Compound & Case & Functional & Remark & Result \\
\hline
reaction chd* → cyclo[CH2CHCHCHCHCH]* + H* on Mo(110) precovered with 2.3 (EtCp) per nm² & 1.75 nm² cell, chd: 1,3-cyclohexadiene & r2SCAN+rVV10//rev-vdW-DF2 & the same calculation in rev-vdW-DF2 missed its lab check on clean surfaces' barriers & reaction barrier measured from the adsorbed reactant 0.24 eV \\
Ru(acac)3* → Ru(CH$_3$C(O)CHC(CH$_2$)O)(acac)2* + H* step on ruthenium (10$\bar{1}$5) bearing 5.9 adsorbed NH per nm² & 1.69 nm² cell, acac: acetylacetonate & optB88-vdW//rev-vdW-DF2 & the same calculation in rev-vdW-DF2 missed its lab check on clean surfaces' barriers; the layer rearranges into a higher form than its reference, and a lower one may exist; the search may have missed a lower arrangement of the layer & reaction barrier measured from the adsorbed reactant 0.65 eV; transition-state energy relative to the gas-phase reactant -1.97 eV; transition-state energy relative to that on the clean surface, both referenced to the gas phase 3.10 eV \\
the reaction IrCl(CO)3* → IrCl(CO)2* + CO* on Ir(111) precovered with 5.8 CO per nm² & 1.03 nm² cell & RPBE//rev-vdW-DF2 & the layer rearranges into a higher form than its reference, and a lower one may exist & reaction barrier measured from the adsorbed reactant 0.37 eV; transition-state energy relative to the gas-phase reactant 0.45 eV; transition-state energy relative to that on the clean surface, both referenced to the gas phase 1.99 eV \\
reaction Rh(cod)(Cp)* → Rh(cod)* + (Cp)* on Rh(111) precovered with 1.3 (Cp) per nm² & 1.57 nm² cell, cod: 1,5-cyclooctadiene & rev-vdW-DF2 & this method missed its lab check on clean surfaces' barriers; the path may rise further; only an estimate, as no saddle converged & reaction barrier measured from the adsorbed reactant 0.57 eV \\
reaction Ni(EtCp)2* → Ni(EtCp)* + (EtCp)* on Ni/Si-terminated NiSi(111) precovered with 3.9 I per nm² & 1.54 nm² surface supercell & RPBE//rev-vdW-DF2 & the barrier may be too high, as the path starts above the reactants' lowest state; the reactant is unbound in this method, so this means little & reaction barrier measured from the adsorbed reactant 1.86 eV \\
reaction Ni(Me-amd)2* → Ni(CH3NC(CH3)NCH2)(Me-amd)* + H* on Al/Ni-terminated NiAl(110) precovered with 5.5 C2H5 per nm² & 1.64 nm² cell, Me-amd: N,N'-dimethylacetamidinate & RPBE//rev-vdW-DF2 & the layer rearranges into a lower form than its reference; the barrier may be far too high, as the path may not begin at the reactant's lowest pose; counts from the reactant's rearranged layer; the top may be too high, as its layer is in a higher form than the reactant's; the search may have missed a lower arrangement of the layer; getting through the layer probably has a higher barrier; the reactant is unbound in this method, so this means little & reaction barrier measured from the adsorbed reactant 4.85 eV \\
the reaction Co(Me-amd)2* → Co(Me-amd)* + Me-amd* on Si-terminated CoSi2(111) precovered with 8.1 H per nm² & 1.49 nm² cell, Me-amd: N,N'-dimethylacetamidinate & r2SCAN+rVV10//rev-vdW-DF2 & the same calculation in rev-vdW-DF2 missed its lab check on clean surfaces' barriers; it may split as it lands; the layer has a lower arrangement that the search missed; the saddle has no imaginary mode on a rigid slab; may be bound too weakly, as this method favours another spin & reaction barrier measured from the adsorbed reactant 0.44 eV \\